Cl substituting for Mo at the (103)[010] symmetric tilt grain boundary in C11b MoSi2, one solute atom per 0.99 nm²; r²SCAN (remark: not checked against measurements); solute binding energy at the most stable site relative to a substitutional site in bulk MoSi₂, negative if bound: -0.90 eV
monoclinic HfO2 [P21/c], Al on Hf's site next to a vacancy of O, on the O site with 4 Hf neighbours at a mean 2.20 Å, net spin 1 μB at charge 0 and 0 μB at charge -1, in a metastable form at charge 0; r²SCAN (remark: such values missed their lab check); ΔE_rel at q = 0, initial geometry q = -1: 0.95 eV; Huang–Rhys factor S for relaxation in charge state 0 from the geometry of charge state -1: 28; effective phonon energy ħΩ in charge state 0, along the 0/-1 configuration coordinate: 27 meV; ΔE_rel at q = -1, initial geometry q = 0: 0.93 eV; Huang–Rhys factor S for relaxation in charge state -1 from the geometry of charge state 0: 27; effective phonon energy ħΩ in charge state -1, along the 0/-1 configuration coordinate: 28 meV
Ru(10-10) with 6.5 Cl per nm² on its terrace, etch step *RuOCl + *Cl → RuOCl2(g) (the Ru is an adatom, and takes Cl from the terrace), 0.92 nm² cell; r2SCAN+rVV10 (remark: r2SCAN+rVV10's magnetism here may be an artefact; the saddle may be that of another motion); ruthenium-chlorine distance in the transition-state geometry, for the bond that forms: 2.65 Å; Ru–Cl distance at the saddle point, shorter of two bonds broken by the reaction: 2.64 Å; Ru–Cl distance at the saddle point, longer of two bonds broken by the reaction: 3.43 Å; ω_imag at the TS, lower bound on its absolute value: 167 cm⁻¹
amorphous oxide of Ga and Zn in the atomic ratio 2:1, Ga atom (neighbours O at 1.78, 1.87, 1.94 and 1.95 Å; nearest metal Ga at 2.84 Å; 3.63 Å from the defect) at an O vacancy (charge +2; the missing O was bonded to 3 Ga; nearest metals Ga at 2.3 Å, Ga at 2.4 Å, Ga at 2.7 Å, Zn at 2.9 Å and Ga at 3.1 Å); r2SCAN ΔSCF (remark: not checked against measurements; a learned potential made the glass; includes a lasting rearrangement of the glass; without the cell's charged background, about 0.2 eV higher per unit of positive charge); ΔE_B(Ga 2p) with respect to the pristine-film Ga average: 1.08 eV
amorphous In-Ga-Zn oxide (In:Ga:Zn = 2:1:2), O atom (bonded to 1 In, 1 Ga and 2 Zn; to 1 Ga and 2 Zn without the defect; 2.81 Å from the defect) at interstitial H (charge -1; as H on metal; nearest metals Zn at 1.6 Å, Ga at 2.9 Å, In at 3.0 Å, Zn at 3.0 Å and In at 3.5 Å); HSE06 on r2SCAN geometries (remark: such values missed their lab check; a learned potential made the glass; usually not the lowest form at this charge); C_Q(¹⁷O): -2.58 MHz
saddle point for N diffusing into stepped Mo(321), 5.4×10¹⁴ N atoms/cm² adlayer (3 per cell), weakest-bound atom, others on the surface, between most stable sites at ≤ 2.15 Å and 2.15–4.3 Å depth; rev-vdW-DF2; h_N above the clean-surface top atomic plane: -3.68 Å; d_min(N–Mo): 1.94 Å; distance from N to its nearest N neighbor in the adlayer: 4.49 Å; AIM atomic charge q_N: -1.33 e
RuAl (CsCl prototype) with Al replaced by Cl at the Σ5 [001](210) STGB, solute coverage 2.51 atoms/nm²; r²SCAN; d_min(Cl-Ru): 2.41 Å; d_min(Cl-Al): 2.61 Å; smallest distance between two Cl atoms: 2.98 Å; Cl solute Bader net charge: -0.64 e; normal expansion relative to the clean grain boundary: 0.09 Å
ligand-exchange pathway from RhCl₃ + SiH(CH₃)₃ to RhHCl₂ + SiCl(CH₃)₃ in the gas phase; PW6B95-D3(BJ)//ωB97X-D3(BJ) (remark: not checked against measurements; a ground state's spin is unsure); enthalpy change of the reaction at 298 K: -129.8 kJ/mol
Sn(OH)₃-OSn(OH)₃ cluster model of SnO₂ in the second intermediate state of tin–oxygen bond scission by HF₂⁻ in water, 4 further explicit waters, etchant at 1 mol/L, a path on which the metal first binds the new group; at this point: with the bond whole and a new group other than water on the metal; ωB97M-V/SMD//B3LYP-D4; Wiberg bond index of the Sn–O bond to the leaving group: 0.37; IAO charge on the central Sn atom: 2.01 e; leaving-oxygen IAO charge: -0.86 e
the reaction Zr(C2H5)I3* + H* → ZrI3* + C2H6* on Al-terminated D023-ZrAl3(110); RPBE//rev-vdW-DF2; transition-state energy relative to the separately adsorbed reactants: 0.58 eV
As substituting for Si at the metastable form of the coincidence interface of Si-terminated NiSi2(111) with O-terminated α-quartz SiO2(0001), substituting for Si 0.7 Å from the interface plane, one solute atom per 0.88 nm², matched at 7:4 surface cells, rotated by 19.1°, SiO2 strained by 2.4% and 2.4%; r²SCAN (remark: not checked against measurements; an idealized interface, with no sites tried inside the SiO2; the partner has distorted; the clean interface may be only metastable); impurity segregation energy with respect to a substitutional lattice site in bulk NiSi₂ (negative if bound): -1.05 eV
indium phosphide, point defect Nᵢ, charge-neutral paramagnetic centers with 1 unpaired electron, N_def = 1×10^20 cm^-3; r2SCAN + T-matrix and Boltzmann transport (remark: this method missed its lab check; leaves out scattering by the defect's spin or reorientation; rough, as an atom is too loosely held to be harmonic); ⟨τ_ph-def⁻¹⟩ at 0.5 THz (IFC perturbation only): 0.084 ns⁻¹; ⟨τ_ph-def⁻¹⟩ at 1 THz (IFC perturbation only): 2.6 ns⁻¹; ⟨τ_ph-def⁻¹⟩ at 1.5 THz (IFC perturbation only): 82 ns⁻¹; ⟨τ_ph-def⁻¹⟩ at 2 THz (IFC perturbation only): 50 ns⁻¹; ⟨τ_ph-def⁻¹⟩ at 3 THz (IFC perturbation only): 52 ns⁻¹
single W adatom on the Cu(111) surface alloy with 25 at.% Ru in the outermost layer; GGA-PBEsol (remark: the added element's arrangement is assumed); nearest-neighbor Ru distance at the saddle point of the minimum-barrier hop: 2.25 Å; height above the topmost atom of the clean surface at the saddle point of the lowest-barrier hop: 1.42 Å; QTAIM (Bader) charge at the saddle point of the lowest-barrier hop: 0.52 e; magnitude of the Hirshfeld atomic spin population N↑ − N↓ of the adatom at the easiest hop's saddle point: 0.45 Bohr magnetons
Y₂O₃ (bixbyite), (111) surface, no adsorbates, top Y atom (originally bonded to 5 O) carrying 3 SCH3 (the surface has 3 H on its O atoms), cell area 1.94 nm²; r2SCAN+rVV10 (remark: a state may be metastable); Bader partial charge on the yttrium atom: 2.15 e; summed ligand Bader charge: -2.25 e; Δz(Y), outward positive: 0.09 Å; shortest yttrium–surface bond length: 2.13 Å; number of remaining Y–surface bonds: 4
N at the Σ7(321)[1̄11] symmetric tilt GB in bcc W, interstitially segregated, 1.06 solute atoms per square nanometre; LAK + Landauer transport (remark: the same calculation in r2SCAN missed its lab check on pure metals' clean boundaries; may not be converged); solute contribution to the specific grain boundary resistance: 0.090 fΩ m²; areal resistance: 1.46 fΩ m²; average probability of electron reflection: 51.5 %; Landauer–Büttiker conductance per unit area: 0.3522 ×10¹⁵ S/m²
oxygen vacancy in amorphous SnO₂, averaged over sites, E_F = CBM, ½O₂ reference; HSE06 (remark: a learned potential made the glass; not checked against measurements); E^f (q = +2): 1.57 eV
monoclinic HfO₂(001)/amorphous SiO₂ stack, Hf atom (bonded to 5 O at 1.97 to 2.20 Å; 2.0 Å from the defect's centre; 1.8 Å into the monoclinic HfO2 from the interface) at an O vacancy (charge -2; 3.5 Å into the monoclinic HfO2 from the interface) in a stack; r2SCAN ΔSCF on HSE06 geometries (remark: atoms' shifts narrowly missed their lab check; one small model of the interface; the frozen core made Hf's shifts 21% too large in test molecules); Hf 4f core-level shift relative to the same atom in the defect-free structure: -2.19 eV
short-circuited Ru(0001)/HfO₂(111)/Ru(0001) capacitor with a polar Pca2_1 film, 6 cation planes thick, hcp Ru strained to fit the film, abrupt single-domain model, polarization counted from cubic fluorite, with 1/2 O removed and 1/2 N added for each outermost cation at its top interface, polarized away from the top interface; LDA on r2SCAN+rVV10 geometries (remark: not checked against measurements); change in the top electron barrier on going from the stoichiometric to the off-stoichiometric interface: -0.07 eV
hexagonal tantalum diboride [#191], vacancy-mediated migration of Pd, on the Ta sublattice, in a pair with one Ta vacancy; optB86b-vdW on r2SCAN geometries (remark: not checked against measurements; activation energies built on it missed their lab check); E_m in the (001) plane: 4.95 eV; upper bound on the barrier to 3D long-range migration, E_m: 7.64 eV; highest saddle-point energy for solute jumps, relative to the most stable solute–vacancy pair: 0.52 eV
3C-SiC [F-43m], P on Si's site next to interstitial H, 3C polytype, charge +1, spin 1/2, about C3v symmetry, nucleus: C with 1 H at 1.09 Å and 3 Si at 1.86 Å, 2.82 Å from the atom with the most spin; r2SCAN on HSE06 geometries (remark: this charge is never the stable one; in a test radical the isotropic part was over 25% off the all-electron value); isotropic ¹³C hyperfine coupling constant: 41.0 MHz; b(¹³C) (where A∥ = a + 2b): 6.01 MHz
amorphous In-Ga-Zn oxide (In:Ga:Zn = 5:1:6), 11 non-hydroxyl O atoms (those within 4 Å of the defect) at interstitial H (charge -1; as a hydroxyl; nearest metals In at 2.6 Å, In at 2.6 Å, In at 2.6 Å, Ga at 2.7 Å and Zn at 2.9 Å); r²SCAN (remark: not checked against measurements; a learned potential made the glass; it may ionize in a larger cell; metals trap two of the electrons, and in HSE06 such forms are almost never as stable as charge +1; includes a lasting rearrangement of the glass; without the cell's charged background, about 0.2 eV higher per unit of positive charge); initial-state ⟨E_B(defect) − E_B(no defect)⟩ for the O 1s level of the same atoms: 0.03 eV
Pt at the Mo(001)/TiN(001) coincidence interface, solute on an Mo site 1.6 Å from the interface, one per 0.79 nm², 8:9 cell match, 45° rotation, TiN strain -0.7% and -0.7%; r²SCAN (remark: not checked against measurements; an idealized interface, with no sites tried inside the TiN); segregation energy from substitutional solution in bulk molybdenum (negative when the solute is bound): -1.08 eV
amorphous oxide of In and Ga in the atomic ratio 1:5, O atom (bonded to 1 In and 2 Ga at 1.86 to 2.09 Å), quenched, defect-free, sample ID 4; r2SCAN with semicore states (remark: such values missed their lab check; a learned potential made the glass); C_Q(¹⁷O): 5.15 MHz
gas-phase dissociative ionization e⁻ + S(OiPr)2 → S(OiPr) + OiPr⁺ (rearranged) + 2 e⁻; ωB97M-V//ωB97X-D3(BJ) (remark: not checked against measurements); thermochemical threshold at 0 K: 8.34 eV
hydroxylated (0001) surface of hexagonal La₂O₃ with 10.0 OH groups per nm², surface O atom (bonded to H and 2 La, and to Hf of the adsorbate; level with the adsorbate-free surface's top heavy atom) beside the adsorbed product of the step O-Hf(NMe2)3* + H2O → O-Hf(NMe2)2(OH)* + HNMe2 (earlier: Hf(NMe2)4 binds at O-H and loses NMe2 as HNMe2), surface coverage 0.83 nm⁻²; r2SCAN on r2SCAN+rVV10 geometries (remark: one of several forms of this termination; the surface is metastable, as it has a lower form; the product may have lower forms; a little less sure, as it converged slowly); Bader charge of O with the core hole (hole charge included): -0.85 e
gaseous Al2(C7H17N2O)2(Me)4 in the saturated vapor over solid Al2(C7H17N2O)2(Me)4 (C7H17N2O has SMILES CN(C)CC([O-])CN(C)C), molecular crystal, space group P-1, 1 formula unit per primitive cell, hypothetical packing copied from the In analogue, an ordered model of a disordered crystal; r2SCAN+rVV10//rev-vdW-DF2 (remark: the same calculation in rev-vdW-DF2 missed its lab check on differences between like compounds; melting and decomposition are ignored); amount fraction at the temperature at which the equilibrium vapour pressure is 1 Torr: 0.95
the aqueous cleavage of the W-O bond of WO2(OH)-OWO2OH (a cluster model of WO3) by water (helped by NH3), 3 further explicit waters, etchant at 1 mol/L, hydrolysis; PBE0-D3(BJ)/SMD//B3LYP-D4 (remark: this method missed its lab check; includes the metal's uptake of water; the metal may hold too few waters; forms with a further bridge, which can be much lower, were left out); G_rel of the product complex (25 °C, reference: infinitely separated reactants): -53.1 kJ/mol
amorphous oxide of Ga and Zn in the atomic ratio 1:5, O atom (bonded to 1 Ga and 3 Zn; 2.72 Å from the defect) at an O vacancy (charge 0; the missing O was bonded to 4 Zn; nearest metals Zn at 1.6 Å, Zn at 1.7 Å, Zn at 1.9 Å, Zn at 2.4 Å and Zn at 3.1 Å); HSE06 on r2SCAN geometries (remark: such values missed their lab check; a learned potential made the glass); C_Q(¹⁷O): -2.50 MHz
amorphous oxide of In and Zn in the atomic ratio 1:2, Zn atom (bonded to 4 O; 3.85 Å from the defect) at interstitial H (charge -1; as a hydroxyl; nearest metals In at 2.5 Å, In at 2.6 Å, In at 2.8 Å, In at 2.9 Å and In at 3.3 Å); r²SCAN (remark: such values missed their lab check; a learned potential made the glass; metals trap two of the electrons, and in HSE06 such forms are almost never as stable as charge +1; includes a lasting rearrangement of the glass); ⁶⁷Zn quadrupole coupling constant (C_Q): 23.2 MHz; electric-field-gradient (EFG) asymmetry η: 0.17
silicon, nearest-neighbor Pt_{Si}–Zn_{Si} pair, charge -1, spin 1/2, about Cs symmetry, nucleus: Si with 4 Si at 2.35 to 2.36 Å, 5.9 Å from the atom with the most spin, mean of 2 alike; PBEsol on HSE06 geometries (remark: sensitive to the k-mesh); net spin within the atom's Voronoi cell: 0.014 electrons
formation of CoCl* and Cl* from CoCl₂* on the Al/Co-terminated CoAl(110) slab with CH₃ preadsorbed at a surface density of 6.6 nm⁻², A = 0.91 nm²; rev-vdW-DF2 (remark: this method missed its lab check on clean surfaces' barriers; the layer rearranges into a higher form than its reference, and a lower one may exist); forward barrier E_a,fwd, referenced to the adsorbed reactant: 0.65 eV
Si–Ge bond cleavage in Si(GeH₃)(OH)₂-GeH₃ (a cluster model of SiGe) by F⁻ in aqueous solution, associative pathway, 6 additional explicit waters, etchant concentration 1 mol/L; r2SCAN-D4/SMD//B3LYP-D4 (remark: this method missed its lab check; the change with temperature is unreliable; ωB97M-V's barriers for Ge and SiGe are far above those from measured etch rates); log10 of the pseudo-first-order Eyring rate constant per bond in s⁻¹ at 80 °C and 1 mol/L etchant: 7.3